r2SCAN predicts that Re(Ni) in nickel monoaluminide (Pm-3m) (remark: not checked against measurements) has a formation energy relative to that of Re's most stable site (extreme Ni-rich limit, where a native defect costs no energy) of 0.00 eV, a formation energy relative to that of Re's most stable site (extreme Al-rich limit, where a native defect costs no energy) of 0.00 eV and a formation energy relative to that of Re's most stable site (chemical potentials midway between their two extremes) of 0.00 eV.